Computed values

Within DFT-PBEsol, the (110) surface of KLiZnO2 (C2/m) (9.4 Å film) is found to have a surface energy σ of 0.92 J m⁻². the (11-20) rhombohedral Hg2Se3Te2Zn3 surface (R3m, rhombohedral) (8.5 Å thin film) was studied in DFT-PBEsol, where its surface energy σ equals 0.20 J m⁻². the (10-11) rhombohedral AgSSeY surface (R-3m, rhombohedral) (11.2 Å thin film) was studied in r2SCAN+D3(BJ), where its surface energy σ equals 0.99 J m⁻². Within mBEEF, the (110) tetragonal AuC2Rb surface (P4/mmm, tetragonal) (6.3 Å thin film) (remark: doubtful: it includes the strain energy of another functional's geometry) is found to have a surface energy σ of 0.16 J m⁻². Within PET-OMat-S (machine-learned potential), the (001) orthorhombic CsGaHg2Se4 surface (I222, orthorhombic) (4.6 Å thin film) is found to have a surface energy σ of 0.08 J m⁻². the (110) tetragonal CdN2Si surface (I-42d, tetragonal) (10.1 Å thin film) was studied in PET-OMAD-S (machine-learned potential), where its surface energy σ equals 1.91 J m⁻². the (11-20) hexagonal Co2Ge2Ni surface (P-6m2, hexagonal) (7.7 Å thin film) was studied in DFT-r2SCAN (remark: not the ground state), where its surface energy σ equals 1.44 J m⁻². Within r2SCAN+SOC, the (111) L12 Rh3Ti surface (8.8 Å thin film) is found to have a surface energy σ of 2.30 J m⁻². The (010) surface of MnP-type WP (Pnma) (9.7 Å film) was studied in DFT (LDA) (remark: doubtful: it includes the strain energy of another functional's geometry), where its surface energy σ equals 2.42 J m⁻². the (100) tetragonal CaGa2NiRu surface (I-4m2, tetragonal) (4.1 Å thin film) was studied in vdW-DF2 (remark: doubtful: it includes the strain energy of another functional's geometry), where its surface energy σ equals 0.97 J m⁻². Within PET-OMat-S (machine-learned potential), the (001) surface of HfPdAu2 (Pmmn) (15.0 Å film) is found to have a surface energy σ of 1.14 J m⁻². Within DFT-r2SCAN, the (11-20) trigonal Al2C2TaTi3 surface (P3m1, trigonal) (4.6 Å thin film) is found to have a surface energy σ of 2.69 J m⁻².